We ran r2SCAN on SrFeRhP2 (I-4m2) (remark: With all its spins parallel, the crystal lies 82 meV per spin above this order in r2SCAN, which is far less than in the model. So its spins don't follow the model, and none of these values can be relied on) and found that its Néel transition temperature is 286 K, its magnetic transition temperature (MFA) is 653 K, its paramagnetic Curie–Weiss temperature is -834 K, its magnon band width is 154 meV and its maximum magnon velocity is 73 km/s.
We ran r2SCAN+rVV10 shifted to the HSE06 gap on C7H7ClCuNO2 (#14) and found that its refractive index for 589 nm light polarised at an angle of 23° to the a-axis is 1.67, its refractive index at 589 nm at 16° to the c axis is 1.94 and its refractive index n along [010] at λ = 589 nm is 2.10.
When YB4 (yttrium tetraboride) (#127) is calculated with r2SCAN, the Y 4d PDOS at E_F (states/eV/Y atom) is 0.24 and the B 2p PDOS at E_F (states/eV/B atom) is 0.058.
When RbFe(SO4)2 (C2/m) is calculated with HSE06, the computed bandgap is 3.69 eV.
When Sc5Bi (Cmmm) is calculated with r2SCAN, the net magnetization is 0.28 T and the spin polarization of the density of states at the Fermi level is 28 %.
We ran r2SCAN on Y5Sc4Mg (P2/m) (remark: metallic, and in good metals electrons carry most of the heat) and found that its bulk/shear modulus ratio is 1.67, its longitudinal acoustic velocity is 4.70 km/s, its transverse elastic wave velocity v_t is 2.71 km/s, its average sound velocity is 3.01 km/s, its characteristic Debye temperature Θ is 292 K and its minimal lattice thermal conductivity (k_min) is 0.60 W m-1 K-1.
When MgBiAgTe3 (#11) is calculated with r2SCAN+rVV10, the D(E_F) is 0.011 per eV per atom.
We ran r2SCAN on Ti3Si (#221) and found that its wavelength of the dip in reflectivity is 650 nm and its minimum reflectance of the dip is 49 %.